DFT results

Hf4CO (No. 164)
functional: r2SCAN+rVV10
magnetic moment: 0.00 μB/atom

KNbO3 (Pm-3m)
functional: B3LYP
magnetic moment: 0.00 μB/atom

IrCu3 (Pnma)
functional: r2SCAN
middle principal plasma frequency normalised by the highest: 0.90
flat-surface solar absorptance: 37 %
daylight transmittance at a film thickness of 10 nm: 16 %
−Re(ε)/Im(ε) at a wavelength of 633 nm: 0.08
reflectivity at 633 nm: 61 %
reflectance difference between polarizations at 633 nm: 9 points

HfNbN (P4/nmm)
functional: r2SCAN
E_f: -1.23 eV atom⁻¹